DFT results

FeCrRh2O6 in R3 by r²SCAN+U → largest atomic moment 3.88 μB, magnetisation 0.23 T, lead of parallel spins over the best other order -15 meV per magnetic atom
TlFePdF6 in Pmmm by r²SCAN+U → largest atomic moment 4.01 μB, magnetisation 0.00 T, lead of parallel spins over the best other order -87 meV per magnetic atom